formula, space group, case, theory, remark, length of the most stretched W–Si bond at 12.5% tensile strain [Å], length of the most stretched W–Si bond at 15% tensile strain [Å], length of the most stretched W–Si bond at 17.5% tensile strain [Å], length of the most stretched W–Si bond at 20% tensile strain [Å], length of the most stretched W–Si bond at 22.5% tensile strain [Å], length of the most stretched W–Si bond at 25% tensile strain [Å]
tungsten disilicide (WSi2), No. 139, "C11b structure, in tension along [110], other stresses relaxed", r2SCAN, past the first instability in r2SCAN, 2.853, 2.903, 2.954, 3.006, 3.058, 3.110